Computed values

DFT-r2SCAN gives NaBrF2 (P63/mmc) (-1.5% uniaxial strain along [0001], other dimensions held) an elastic strain energy of 0.958 meV atom⁻¹ and an axial stress under uniaxial loading (tensile positive) of -1.140 GPa. DFT-PBEsol predicts that the thallium cadmium rhodium chloride TlCdRhCl6 (P312) (ε_biax = +0.5% in the (10-10) plane) has an elastic strain energy of 0.123 meV atom⁻¹ and a mean in-plane stress (negative in compression) of 0.142 GPa. r²SCAN+D3(BJ) predicts that GaInS2Se (Cmc2_1) (-1.5% axial strain in the [010] direction) has an elastic strain energy of 0.600 meV atom⁻¹ and an axial stress under uniaxial loading (tensile positive) of -0.566 GPa. DFT-PBEsol gives GaCu2BS4 (I-4) (+1.5% axial strain in the [100] direction) an elastic strain energy of 0.981 meV atom⁻¹ and an axial stress under uniaxial loading (tensile positive) of 1.329 GPa. optPBE-vdW predicts that the gallium aluminum arsenide GaAl2As3 (I-4m2) (-1% axial strain in the [001] direction) has an elastic strain energy of 0.547 meV atom⁻¹ and an axial stress under uniaxial loading (tensile positive) of -0.706 GPa. SOGGA gives AlPO4 (P2_1) (ε_biax = -2.4% in the (001) plane) an elastic strain energy of 2.369 meV atom⁻¹ and a mean in-plane stress (negative in compression) of -0.718 GPa. rigid-ion Morse (force field) predicts that CaSc2ZrO6 (R3) (+3.6% shear strain between [11-20] and [0001]) has an elastic strain energy of 4.557 meV atom⁻¹ and a shear stress component of 3.214 GPa. DFT (LDA) predicts that Zn2CdMgTeSe3 (Cm) (+0.75% shear, axes [010] and [001]) has an elastic strain energy of 0.097 meV atom⁻¹ and a shear stress component of 0.166 GPa. DFT-PBEsol gives shirokshinite (Mg2NaKSi4O10F2) (-1.5% axial strain in the [100] direction) an elastic strain energy of 1.701 meV atom⁻¹ and an axial stress under uniaxial loading (tensile positive) of -2.966 GPa. DFT-PBEsol gives beta-PtO2 (-4.5% axial strain in the [001] direction) an elastic strain energy of 24.45 meV atom⁻¹ and an axial stress under uniaxial loading (tensile positive) of -15.48 GPa. DFT-PBEsol predicts that NaGeCl3 (R3c) (ε_biax = +2.25% in the (0001) plane) has an elastic strain energy of 1.560 meV atom⁻¹ and a mean in-plane stress (negative in compression) of 0.401 GPa. Stillinger-Weber (force field) gives the cadmium mercury sulfide CdHgS2 (P3m1) (ε_biax = +1.2% in the (0001) plane) an elastic strain energy of 2.775 meV atom⁻¹ and a mean in-plane stress (negative in compression) of 1.465 GPa. DFT (LDA) gives the gallium sulfide GaS (R-3m) (+0.75% shear, axes [11-20] and [0001]) an elastic strain energy of 0.047 meV atom⁻¹ and a shear stress component of 0.095 GPa. DFT-PBEsol predicts that the indium nitride InN (+4.5% shear, axes [1-100] and [0001]) has an elastic strain energy of 4.623 meV atom⁻¹ and a shear stress component of 2.152 GPa. PET-OMat-S (machine-learned potential) predicts that the Hf-Au-In compound HfAuIn (F-43m) ((001) plane strained biaxially by +2%, remaining dimensions unchanged) has an elastic strain energy of 13.23 meV atom⁻¹ and a mean in-plane stress (negative in compression) of 4.499 GPa. EAM (force field) gives L12 AgPt3 (-1.6% axial strain in the [001] direction) an elastic strain energy of 1.608 meV atom⁻¹ and an axial stress under uniaxial loading (tensile positive) of -2.123 GPa. PET-OMat-S (machine-learned potential) gives the molybdenum tungsten nitride Mo3WN2 (Pmm2) (-1% axial strain in the [001] direction) an elastic strain energy of 1.251 meV atom⁻¹ and an axial stress under uniaxial loading (tensile positive) of -3.245 GPa. DFT-PBEsol predicts that the scandium indium nitride ScIn2N3 (P-3m1) ((0001) plane strained biaxially by -2.25%, remaining dimensions unchanged) has an elastic strain energy of 20.09 meV atom⁻¹ and a mean in-plane stress (negative in compression) of -12.06 GPa. CHGNet 0.3.0 (machine-learned potential) gives NaZn2GaO4 (I-42m) (-1% biaxial strain in the (110) plane) an elastic strain energy of 0.985 meV atom⁻¹ and a mean in-plane stress (negative in compression) of -1.217 GPa. BEEF-vdW gives the magnesium cadmium telluride MgCdTe2 (R3m) (-3% axial strain in the [0001] direction) an elastic strain energy of 4.522 meV atom⁻¹ and an axial stress under uniaxial loading (tensile positive) of -1.271 GPa. PET-OMAD-S+D3(BJ) (machine-learned potential) gives 1T-SnSSe (+3% axial strain in the [11-20] direction) (remark: doubtful: it relaxed to a cell whose proportions differ from the given one's by over 8%) an elastic strain energy of 5.380 meV atom⁻¹ and an axial stress under uniaxial loading (tensile positive) of 2.526 GPa. PET-MAD-S 1.6 (machine-learned potential) gives the gallium antimonide GaSb (R-3m) (+2% axial strain in the [0001] direction) an elastic strain energy of 3.047 meV atom⁻¹ and an axial stress under uniaxial loading (tensile positive) of 1.693 GPa. WC predicts that InAg2BS4 (I-4) (ε_biax = +3% in the (001) plane) has an elastic strain energy of 7.066 meV atom⁻¹ and a mean in-plane stress (negative in compression) of 1.916 GPa. rVV10 gives α-As2Se3 (ε_biax = +1.5% in the (010) plane) an elastic strain energy of 2.442 meV atom⁻¹ and a mean in-plane stress (negative in compression) of 0.960 GPa.